We ran hybrid DFT (HSE06) on GaCr2RhO6 (space group R3, #146) and found that its largest site-resolved magnetic moment is 2.45 μB, its magnetization is 0.00 T and its energy gain of the FM state over the most stable alternative spin configuration is -26 meV per magnetic atom.

We ran DFT (r2SCAN) on LiCu3Co6O12 (space group P-31m, #162) (remark: the magnetic order is undecided) and found that its largest site-resolved magnetic moment is 0.20 μB, its magnetization is 0.01 T, its absolute value of the spin polarization at E_F is 22 % and its energy gain of the FM state over the most stable alternative spin configuration is -2.1 meV per magnetic atom.

We ran DFT (r2SCAN) on LaCo9Si4 (space group I4/mcm, #140) and found that its largest site-resolved magnetic moment is 1.66 μB, its magnetization is 0.68 T, its absolute value of the spin polarization at E_F is 45 % and its energy gain of the FM state over the most stable alternative spin configuration is 21 meV per magnetic atom.

We ran DFT (r2SCAN) on CsPd2Rh2O8 (space group Cmcm, #63) (remark: the magnetic order is undecided) and found that its largest site-resolved magnetic moment is 0.26 μB, its magnetization is 0.05 T, its absolute value of the spin polarization at E_F is 100 % and its energy gain of the FM state over the most stable alternative spin configuration is 0.0 meV per magnetic atom.

We ran DFT (r2SCAN) on CoRu3Si4 (space group Im-3m) and found that its largest site-resolved magnetic moment is 1.08 μB, its magnetization is 0.12 T, its absolute value of the spin polarization at E_F is 60 % and its energy gain of the FM state over the most stable alternative spin configuration is 12 meV per magnetic atom.

When MnSiO3 (space group C2/c) is calculated with r2SCAN+U, the largest site-resolved magnetic moment is 4.24 μB, the magnetization is 0.00 T and the energy gain of the FM state over the most stable alternative spin configuration is -13 meV per magnetic atom.

We ran DFT (r2SCAN) on PdRuO4 (space group Cmmm, #65) and found that its largest site-resolved magnetic moment is 0.98 μB, its magnetization is 0.00 T, its absolute value of the spin polarization at E_F is 0.00 % and its energy gain of the FM state over the most stable alternative spin configuration is -55 meV per magnetic atom.

When Ti9V9Zn17Ga37 (space group Immm, #71) is calculated with DFT (r2SCAN), the largest site-resolved magnetic moment is 1.88 μB, the magnetization is 0.00 T, the absolute value of the spin polarization at E_F is 0.00 % and the energy gain of the FM state over the most stable alternative spin configuration is -59 meV per magnetic atom.

We ran DFT (r2SCAN) on MnFe3CoAs4 (space group Cm, #8) (remark: the magnetic order is undecided) and found that its largest site-resolved magnetic moment is 3.46 μB, its magnetization is 0.94 T, its absolute value of the spin polarization at E_F is 7 % and its energy gain of the FM state over the most stable alternative spin configuration is 9 meV per magnetic atom.

We ran r2SCAN+U on Mn31SbO32 (space group Cm, #8) (remark: the magnetic order is undecided) and found that its largest site-resolved magnetic moment is 4.27 μB, its magnetization is 0.08 T, its absolute value of the spin polarization at E_F is 12 % and its energy gain of the FM state over the most stable alternative spin configuration is -50 meV per magnetic atom.

When Fe4GeAs (space group P-62m, #189) is calculated with DFT (r2SCAN), the largest site-resolved magnetic moment is 2.68 μB, the magnetization is 1.24 T and the absolute value of the spin polarization at E_F is 30 %.

When AgPtO3 (space group Cmmm) is calculated with DFT (r2SCAN), the largest site-resolved magnetic moment is 0.19 μB, the magnetization is 0.00 T, the absolute value of the spin polarization at E_F is 0.00 % and the energy gain of the FM state over the most stable alternative spin configuration is -8 meV per magnetic atom.

When VO2(M1) (space group P21/c) is calculated with r2SCAN+U, the largest site-resolved magnetic moment is 0.82 μB, the magnetization is 0.39 T and the energy gain of the FM state over the most stable alternative spin configuration is 17 meV per magnetic atom.

When Ag23CdTcSb7O32 (space group C2, #5) is calculated with DFT (r2SCAN) (remark: the magnetic order is undecided), the largest site-resolved magnetic moment is 1.67 μB, the magnetization is 0.04 T and the energy gain of the FM state over the most stable alternative spin configuration is 0.0 meV per magnetic atom.

We ran DFT (r2SCAN) on Ti3In2Sn (space group P4/mmm, #123) and found that its largest site-resolved magnetic moment is 0.88 μB, its magnetization is 0.00 T, its absolute value of the spin polarization at E_F is 0.00 % and its energy gain of the FM state over the most stable alternative spin configuration is -20 meV per magnetic atom.

When FeCoP (space group Pnma, #62) is calculated with DFT (r2SCAN), the largest site-resolved magnetic moment is 2.15 μB, the magnetization is 0.78 T, the absolute value of the spin polarization at E_F is 42 % and the energy gain of the FM state over the most stable alternative spin configuration is 33 meV per magnetic atom.